Computed values

When TlSbF6 (space group C2/m) is calculated with HSE12s (remark: doubtful), the harmonic mean of the directional hole effective masses is 2.499 m_e.
When the point defect P(N) (site 2 of 2) in Hf4InN3 (space group P6_3/mmc) (1-in-18 replacement) is calculated with LDA (remark: doubtful: it includes the strain energy of another functional's geometry), the substitutional energy is 3.42 eV.
We ran MS-PBEl on the (11-20) surface of CaHgBr2 (space group R-3m) (14.5 Å film) (remark: doubtful: it includes the strain energy of another functional's geometry) and found that its specific surface energy is 0.22 J m-2.
When BaSrPd2P2 (space group P-3m1) is calculated with MACE-MPA-0 (machine-learned potential) (remark: without LO-TO splitting), the highest phonon wavenumber at q = 0 (without LO–TO splitting) is 215 cm⁻¹.